{"compound": "CrMg₂Mn₃S₈", "space_group": "R3̄m, rhombohedral", "system": "phosphorus substituting for sulfur (PS) (next to 1 Mg and 3 Mn), 1 in every 16 substituted", "method": "DFT-LDA", "near-Fermi-level density of states (DOS, window half-width ≈ 0.4 eV) [states/eV per atom]": 0.362, "spin polarization near the Fermi level [%]": 68.92, "net spin magnetisation per cell [Bohr magnetons]": 28.99, "highest spin magnetic moment among all atomic sites [Bohr magnetons]": 4.133}
{"compound": "Ta3MoAs4P4", "space_group": "Cm", "system": "neutral Ta vacancy (next to 5 As, 3 P and 3 Ta), 36-atom cell", "method": "r²SCAN+SOC", "near-Fermi-level density of states (DOS, window half-width ≈ 0.4 eV) [states/eV per atom]": 0.317}
{"compound": "Ca2Pd3Sb", "space_group": "P63/mmc", "method": "HSE12s", "near-Fermi-level density of states (DOS, window half-width ≈ 0.4 eV) [states/eV per atom]": 0.432}
{"compound": "MoPtNi4", "space_group": "F-43m", "system": "neutral Mo-on-Ni antisite, 24-atom cell", "method": "rev-vdW-DF2", "near-Fermi-level density of states (DOS, window half-width ≈ 0.4 eV) [states/eV per atom]": 0.978}
{"compound": "Mn8Co", "space_group": "I4/mmm", "method": "DFT (r2SCAN)", "remark": "not the ground state; doubtful", "near-Fermi-level density of states (DOS, window half-width ≈ 0.4 eV) [states/eV per atom]": 1.428}
{"compound": "C₂NbV₂", "space_group": "R3̄m, rhombohedral", "system": "neutral vacancy on the vanadium sublattice (v_V), supercell of 35 atoms", "method": "rev-vdW-DF2", "near-Fermi-level density of states (DOS, window half-width ≈ 0.4 eV) [states/eV per atom]": 0.548}
{"compound": "PSeYZr", "space_group": "R3m, rhombohedral", "system": "neutral vacancy on the yttrium sublattice (VY), supercell of 28 atoms", "method": "DFT (r2SCAN)", "near-Fermi-level density of states (DOS, window half-width ≈ 0.4 eV) [states/eV per atom]": 0.360}
{"compound": "Au₂NiPd₆Sn₆", "space_group": "P3m1, trigonal", "system": "gallium substituting for tin (GaSn) (site 4 of 6), 1 in every 18 substituted", "method": "DFT (r2SCAN)", "near-Fermi-level density of states (DOS, window half-width ≈ 0.4 eV) [states/eV per atom]": 0.382}
{"compound": "ordered Hf₀.₇₅Zr₀.₂₅Se₁.₅Te₀.₅", "space_group": "P2/m, monoclinic", "system": "neutral interstitial hydrogen (Hᵢ), supercell of 24 atoms", "method": "r²SCAN+D3(BJ)", "near-Fermi-level density of states (DOS, window half-width ≈ 0.4 eV) [states/eV per atom]": 0.163}
{"compound": "IrCo2Al4", "space_group": "R-3m", "system": "neutral Co-on-Ir antisite, 28-atom cell", "method": "optB88-vdW", "near-Fermi-level density of states (DOS, window half-width ≈ 0.4 eV) [states/eV per atom]": 0.617}
{"compound": "AuIn₃Pd₄", "space_group": "P4/mmm, tetragonal", "method": "DFT-LDA", "near-Fermi-level density of states (DOS, window half-width ≈ 0.4 eV) [states/eV per atom]": 0.379}
{"compound": "CrMn₃S₆", "space_group": "R3̄, rhombohedral", "system": "lead substituting for manganese (PbMn) (site 2 of 2), 1 in every 9 substituted", "method": "DFT (PBEsol)", "near-Fermi-level density of states (DOS, window half-width ≈ 0.4 eV) [states/eV per atom]": 0.684, "spin polarization near the Fermi level [%]": -24.77, "net spin magnetisation per cell [Bohr magnetons]": 13.13, "highest spin magnetic moment among all atomic sites [Bohr magnetons]": 2.594}